Ba₂InO₃F(100) slab (P4/nmm, tetragonal), thickness t = 6.2 Å; optPBE-vdW (remark: doubtful: it includes the strain energy of another functional's geometry); surface energy 0.85 J/m²
magnesium cadmium mercury telluride MgCdHg₃Te₅ (Imm2, orthorhombic), (010) face, thickness t = 9.2 Å; PET-OMAD-S (machine-learned potential); surface energy 0.20 J/m²
Au₃In₂Bi₂ intermetallic (C2/m, monoclinic), (001) face, thickness t = 17.2 Å; HSE12s (remark: doubtful: it includes the strain energy of another functional's geometry); surface energy 0.19 J/m²
terbium oxychloride(100) slab (P4/nmm, tetragonal), thickness t = 5.8 Å; MACE-MPA-0 (machine-learned potential); surface energy 0.81 J/m²
Mn₂Fe intermetallic (C2/m, monoclinic), (110) face, thickness t = 11.7 Å; SOGGA (remark: doubtful: it includes the strain energy of another functional's geometry); surface energy 3.63 J/m²
Nb₈In intermetallic (I4/mmm, tetragonal), (110) face, thickness t = 20.8 Å; rMS-RPBEl (remark: doubtful: it includes the strain energy of another functional's geometry); surface energy 2.54 J/m²
Pt₂Ag intermetallic (P3̄m1, trigonal), (101̄1) face, thickness t = 13.6 Å; optB86b-vdW (remark: doubtful: it includes the strain energy of another functional's geometry); surface energy 1.90 J/m²
nickel germanide Ni₅Ge (C2/m, monoclinic), (100) face, thickness t = 14.7 Å; r²SCAN+rVV10 (remark: doubtful: it includes the strain energy of another functional's geometry); surface energy 2.67 J/m²
iron cobalt germanide FeCo₃Ge (Cmcm, orthorhombic), (001) face, thickness t = 5.9 Å; HSE06 (remark: doubtful: it includes the strain energy of another functional's geometry); surface energy 1.87 J/m²
yttrium scandate(101̄1) slab (R3̄, rhombohedral), thickness t = 18.2 Å; r²SCAN+D3(BJ)-ATM; surface energy 1.98 J/m²
lithium calcium cobalt hydride LiCaCoH₆ (F4̄3m, cubic), (110) face, thickness t = 7.1 Å; LDA (remark: doubtful: it includes the strain energy of another functional's geometry); surface energy 0.72 J/m²
Au2Cu (I4/mmm), (001) surface, 21.9 Å film; PBEsol; surface energy 0.98 J/m²
BaIr₂BAs(100) slab (I4mm, tetragonal), thickness t = 11.9 Å; LDA (remark: doubtful: it includes the strain energy of another functional's geometry); surface energy 1.47 J/m²
lanthanum platinum arsenide LaPtAs (P6̄m2, hexagonal), (112̄0) face, thickness t = 10.8 Å; r²SCAN+rVV10 (remark: doubtful: it includes the strain energy of another functional's geometry); surface energy 1.41 J/m²
Ni₃Cu₂ intermetallic (R3̄m, rhombohedral), (101̄1) face, thickness t = 4.3 Å; r²SCAN; surface energy 2.20 J/m²
ZrRuNiIn intermetallic (F4̄3m, cubic), (110) face, thickness t = 6.7 Å; MACE-MPA-0 (machine-learned potential); surface energy 1.37 J/m²